Calculated properties

| crystal | space group | functional | remark | energy relative to the composition-weighted average of CaLi4P2 and CaLi4As2 in their R-3m forms [meV atom⁻¹] |
|---|---|---|---|---|
| Li8Ca2As3P | Pm | LDA | doubtful: it includes the strain energy of another functional's geometry | 1.514 |